formula, case, functional, remark, log10 of the unblocked reaction probability per gas-surface encounter at 300 °C (no blocking by the layer)
reaction CH₃CH(CH₃)OH* → CH₃C(CH₃)OH* + H* on Ru(0001) precovered with 1.3 DMPD per nm², "1.59 nm² cell, dmpd: 2,4-dimethylpentadienyl", harmonic transition-state theory on r²SCAN+rVV10//rev-vdW-DF2, "the same calculation in rev-vdW-DF2 missed its lab check on clean surfaces' barriers; any barrier to entering the layer is left out; may be too fast, as any rise to the separated fragments isn't counted", -2.1
bond-breaking step CH₃CH(CH₃)OH* → CH₃CH(CH₃)O* + hydrogen adatom on iridium (111) with a preadsorbed CH₂CHCH₂ density of 2.9 nm⁻², supercell area of 1.03 nm², harmonic transition-state theory on optB88-vdW//rev-vdW-DF2, "the same calculation in rev-vdW-DF2 missed its lab check on clean surfaces' barriers; any barrier to entering the layer is left out; may be too fast, as any rise to the separated fragments isn't counted", -2.9
splitting of surface-bound H₂O into surface-bound OH and H on the molybdenum (110) surface already carrying 2.3 ethylcyclopentadienyl ligands per square nanometer, supercell area of 1.75 nm², harmonic transition-state theory on rev-vdW-DF2, this method missed its lab check on clean surfaces' barriers; any barrier to entering the layer is left out, -1.1